DFT results

When the (11-22) surface of Al2Cr3N6 (space group P6322) is calculated with r²SCAN, the work function is 5.19 eV. We ran r²SCAN on Ag2 Ni2 Pt3 (001) (space group I4/mmm) and found that its work function is 4.47 eV. We ran r²SCAN on AlB2-type zirconium diboride (10-12) and found that its work function is 3.85 eV. When ZrB2 (P6/mmm) is measured, the work function is 3.7 eV (probably effective work function, type uncertain, thermionic emission). When γ′-Cu3Al (021) is calculated with r²SCAN, the work function is 4.71 eV. We ran r2SCAN+rVV10 on Bi1 Th1 Zr1 (001) (space group C2/m) and found that its work function is 3.36 eV. When Hf1 N12 W7 (2-1-14) (space group P-31m) is calculated with r²SCAN, the work function is 5.09 eV. When Sn2 Zr1 (061) (space group Cmcm) is calculated with r²SCAN, the work function is 4.25 eV. When Ca5 Pt3 (112) (space group I4/mcm) is calculated with r²SCAN, the work function is 2.72 eV. When Al2 Fe3 Si4 (010) (space group Cmcm) (nonmagnetic calculation) is calculated with r²SCAN, the work function is 3.90 eV. When Cu2 Ir1 Zn5 (111) (space group P4/mmm) is calculated with r²SCAN, the work function is 4.48 eV. We ran r²SCAN on the (001) surface of Na4LiCu5O6F2 (space group P21/m) and found that its work function is 4.35 eV. We ran r²SCAN on C2 Mo3 Ni11 (010) (space group Cmmm) and found that its work function is 5.24 eV. We ran r²SCAN on the (010) surface of KY4Ge5 (space group Cmcm) and found that its work function is 1.50 eV. When Au7 Cu1 (114) (space group I4/mmm) is calculated with r²SCAN, the work function is 5.14 eV. When As1 Cu1 Te1 (100) (space group Pnma) is calculated with r²SCAN, the work function is 4.44 eV. When Ca1 Sb2 Zr1 (01-12) (space group P-3m1) is calculated with r²SCAN, the work function is 3.86 eV. We ran r²SCAN on the (211) surface of Nb4Mn3Fe (space group Im-3m) and found that its work function is 4.00 eV. When Au3 Cu6 Ge1 (100) (space group P2_1/m) is calculated with r²SCAN, the work function is 4.67 eV. When Mg2 N5 Zr3 (110) (space group I4/mmm) is calculated with r²SCAN, the work function is 2.52 eV. We ran r²SCAN on Re5 Sc2 Zr1 (02-21) (space group R-3m) and found that its work function is 3.07 eV. We ran PBEsol on the (010) surface of Li2Mg2Mo3O8 (space group Cm) and found that its work function is 3.66 eV. When Rh1 Sn4 Y4 (10-1) (space group C2/m) is calculated with r²SCAN, the work function is 3.37 eV. When B1 Hf2 N1 (10-18) (space group P6_3/mmc) is calculated with r²SCAN, the work function is 3.46 eV. When Hf1 Hg1 (001) (space group P4/nmm) is calculated with r²SCAN, the work function is 4.17 eV.